GeSn₅ [P3m1, No. 156], -3% uniaxial strain along [0001] / GFN1-xTB (tight binding) / strain energy per atom: 4.344 meV/atom / longitudinal stress in uniaxial tension (+) or compression (−): -1.462 GPa